1. HfSe2 (hafnium diselenide) (R-3m, #166), under an applied pressure of 1 GPa: rev-vdW-DF2 average volume per atom 24.8 Å3/atom
2. ScGe (scandium monogermanide) (Cmcm, #63), +3% [001]/[100] shear strain: GGA-PBEsol (remark: without LO-TO splitting) highest Γ-point phonon frequency 282 cm^-1
3. MgZr2Ti (P4/mmm, #123): r²SCAN formation energy 0.00 eV per atom
4. Ir6Zn3Al2Ga (Immm, #71), +1.2% [001]/[010] shear strain: DFT-LDA calculated energy gap 0.00 eV
5. MgLa2GeO6 (R-3): r²SCAN average volume per atom 11.7 Å3/atom
6. Na2La2Se3S (Cm, #8): r2SCAN+D3(BJ)-ATM hole conductivity effective mass (directional harmonic mean) 1.426 m0
7. GeTe2 (germanium ditelluride) (P41212, #92): r2SCAN50+SOC calculated energy gap 2.74 eV [experiment: GeTe2 (amorphous): optical gap 0.85 eV (film, as-deposited, 100 nm thick, Tauc plot)]
8. TiGeSi (C2/m): r²SCAN formation energy -0.26 eV per atom
9. TaWTi2C4 (R3m, #160): GGA-PBEsol B0 313 GPa
10. Pt2CuAl (I4/mmm): RPA@r2SCAN formation energy -0.74 eV per atom
11. TaAl (P4/nmm, #129): r²SCAN density ρ 10.03 g/cm3, mean nearest-neighbour distance 2.781 Å, lattice parameter a 3.447 Å, lattice constant c 5.794 Å, mean bond length between the Ta site and its 14 nearest neighbours 3.012 Å
12. Zn7S2Te5 (R3m, #160): GGA-PBEsol average volume per atom 25.3 Å3/atom
13. chalcopyrite beryllium silicon nitride: r²SCAN (remark: without LO-TO splitting) highest Γ-point phonon frequency 903 cm^-1
14. MgAuCu2 (I4/mmm, #139): GGA-PBEsol formation energy -0.22 eV per atom
15. Ba2TiNbO6 (Fm-3m, #225): MACE-MPA-0 (machine-learned potential) average volume per atom 13.8 Å3/atom
16. Sr2CaS3 (P-3m1, #164): GGA-PBEsol average volume per atom 25.1 Å3/atom